tetragonal TaTlNa2O4 [I-42m] by r2SCAN meta-GGA => r2SCAN Eg w/o SOC 3.95 eV
Mg2In5Bi4 [P2/m] by r²SCAN+rVV10 => mean Bader charge on magnesium atoms 1.47 e, mean Bader charge on indium atoms 0.10 e, mean Bader charge on bismuth atoms -0.86 e